Computed values

PBEsol run on ZnSnN2 (space group P-6m2) finished: volume = 12.8 A^3/atom
PBE run on InGaAl4N6 (space group Cm), biaxial ε∥ = -1%, (010) plane finished: theoretical Eg (direct) = 2.390 eV
PBEsol run on K4AgAuBiSb (space group Cm) finished: theoretical Eg (direct) = 1.175 eV
HSE06 run on Pb3SSe2 (space group Immm) finished: theoretical energy gap = 0.88 eV
PET-OMat-S (machine-learned potential) run on Ta2CrMoP4 (space group Pm) finished: bulk modulus = 141 GPa
PBE run on TaTiCo6Al4 (space group Pmm2), biaxial ε∥ = -0.5%, (001) plane finished: length of lattice vector a = 2.933 Å, cell parameter along the b axis = 5.791 Å, unit-cell edge length c = 8.780 Å, density = 7.685 g/cc, average nearest-neighbor distance = 2.517 Å, d_min(Ta–first shell) = 2.532 Å
r2SCAN run on w-boron nitride (space group P63mc) finished: E_form = -1.34 eV atom⁻¹; vs measured: formation enthalpy -262 kJ/mol (w-BN (wurtzitic), 298 K, derived from measured w-BN to h-BN transformation enthalpy, differential scanning calorimetry)
PET-OMat-S (machine-learned potential) run on TaZn2 (space group P63/mmc) finished: E_form = -0.09 eV atom⁻¹